According to optB88-vdW//rev-vdW-DF2, the reaction Ni(dmap)2(g) + 2 AlH(CH3)2(g) → Ni(s) + 2 Al(dmap)(CH3)2(g) + H2(g) (dmap: 1-dimethylamino-2-propoxide) (remark: this method missed its lab check, putting depositions too far uphill) has a ΔE_elec of reaction of -4.96 eV, a ΔrG at 200 °C, pi = 1 bar for every gas of -4.60 eV, a ΔrG at 300 °C, pi = 1 bar for every gas of -4.54 eV and a ΔrG at 400 °C, pi = 1 bar for every gas of -4.49 eV. According to r2SCAN+rVV10//rev-vdW-DF2, the reaction Cu(P(CH3)3)Cp(g) + 1/2 O2(g) + NH3(g) → Cu(s) + CpH(g) + P(CH3)3(g) + 1/2 N2(g) + H2O(g) (remark: this method missed its lab check, putting depositions too far uphill) has a ΔE_elec of reaction of -1.80 eV, a ΔrG at 200 °C, pi = 1 bar for every gas of -2.52 eV, a ΔrG at 300 °C, pi = 1 bar for every gas of -2.65 eV and a ΔrG at 400 °C, pi = 1 bar for every gas of -2.77 eV. At the r2SCAN+rVV10//rev-vdW-DF2 level, the reaction WO2Cl2(g) + 3/2 N2H4(g) → W(s) + 3/2 N2(g) + 2 HCl(g) + 2 H2O(g) (remark: this method missed its lab check, putting depositions too far uphill) shows a ΔE_elec of reaction of 0.46 eV, a ΔrG at 200 °C, pi = 1 bar for every gas of -1.82 eV, a ΔrG at 300 °C, pi = 1 bar for every gas of -2.22 eV and a ΔrG at 400 °C, pi = 1 bar for every gas of -2.62 eV. According to r2SCAN+rVV10//rev-vdW-DF2, the reaction Ti(C6H6)2(g) + 14 H2(g) + 2 SiH4(g) → TiSi2(s) + 12 CH4(g) (remark: this method missed its lab check, putting depositions too far uphill) has a ΔE_elec of reaction of -16.35 eV, a ΔrG at 200 °C, pi = 1 bar for every gas of -11.32 eV, a ΔrG at 300 °C, pi = 1 bar for every gas of -10.83 eV and a ΔrG at 400 °C, pi = 1 bar for every gas of -10.28 eV.